Simulation summary

gas-phase dissociative ionization e⁻ + MeCHO → HCO⁺ + CH3 + 2 e⁻, parent molecule: acetaldehyde / B2GP-PLYP-D3(BJ)//ωB97X-D3(BJ) (remark: this method's mean absolute error is over its lab check's limit) / thermodynamic energy threshold E_thr at 0 K: 11.66 eV
gas-phase dissociative ionization e⁻ + SiCpCl3 → SiCpCl2 + Cl⁺ + 2 e⁻ / PBE0-D3(BJ)//ωB97X-D3(BJ) (remark: not checked against measurements) / thermodynamic energy threshold E_thr at 0 K: 17.62 eV
gas-phase negative ion formation via e⁻ + SnFCl3 → SnCl3⁻ + F / B2GP-PLYP-D3(BJ)//ωB97X-D3(BJ) (remark: not checked against measurements) / thermodynamic energy threshold E_thr at 0 K: 0.41 eV
the gas-phase dissociative electron attachment e⁻ + TaFCl2 → TaFCl⁻ + Cl / CCSD(T)//ωB97X-D3(BJ) (remark: not checked against measurements; a ground state's spin is unsure) / thermodynamic energy threshold E_thr at 0 K: 3.31 eV
reaction SeO2F(g) + e⁻ → SeOF⁺(g) + O(g) + 2e⁻ / PBE0-D3(BJ)//ωB97X-D3(BJ) (remark: not checked against measurements) / thermodynamic energy threshold E_thr at 0 K: 12.46 eV
gas-phase dissociative electron attachment e⁻ + GeMe3(NHMe) → GeMe3 + NHMe⁻ / B2GP-PLYP-D3(BJ)//ωB97X-D3(BJ) (remark: not checked against measurements) / thermodynamic energy threshold E_thr at 0 K: 3.15 eV
In⁺ + Br⁻ ion-pair channel in gas-phase electron–InBr collisions / ωB97M-V//ωB97X-D3(BJ) (remark: not checked against measurements) / thermodynamic energy threshold E_thr at 0 K: 6.31 eV
electron-impact fragmentation of IrOF4 gas into the cation IrOF3⁺ and the atomic anion F⁻ / PBE0-D3(BJ)//ωB97X-D3(BJ) (remark: not checked against measurements) / thermodynamic energy threshold E_thr at 0 K: 10.64 eV
gas-phase dissociative electron attachment e⁻ + Sn(iPr) → Sn + iPr⁻ / PBE0-D3(BJ)//ωB97X-D3(BJ) (remark: not checked against measurements; an atom's spin-orbit lowering may be too small) / thermodynamic energy threshold E_thr at 0 K: 2.20 eV
gas-phase dissociative ionization e⁻ + Co(CO)(NO)(NCMe) → Co(CO)(NCMe)⁺ + NO + 2 e⁻, NCMe: acetonitrile / PBE0-D3(BJ)//ωB97X-D3(BJ) (remark: not checked against measurements) / thermodynamic energy threshold E_thr at 0 K: 7.32 eV
OH⁻ formation from gaseous GeCl2(OH) by electron-induced ion-pair dissociation, leaving GeCl2⁺ / CCSD(T)//ωB97X-D3(BJ) (remark: not checked against measurements) / thermodynamic energy threshold E_thr at 0 K: 10.60 eV
the gas-phase dissociative ionization e⁻ + Hdmae → (CH3)2NCHCH2OH + H⁺ + 2 e⁻, parent molecule: 2-dimethylaminoethanol / B2GP-PLYP-D3(BJ)//ωB97X-D3(BJ) (remark: this method's mean absolute error is over its lab check's limit) / thermodynamic energy threshold E_thr at 0 K: 17.37 eV